First-principles data

According to DD-r²SCAN, a complex of a Sc substitutional on Si and a B substitutional on C (ScSi–BC) in 4H-CSi [P6_3mc] (lowest-energy configuration for each charge state) (remark: not checked against measurements) has a relaxation volume (charge 0) of 11.7 Å³, a slope of the formation energy with tensile biaxial strain in the (001) plane (charge 0) of -304 meV/%, a slope of the formation energy with tensile strain under uniaxial stress along [100] (charge 0, minimum over orientations) of -183 meV/% and a slope of the formation energy with tensile strain under uniaxial stress along [100] (charge 0, maximum over orientations) of -90 meV/%.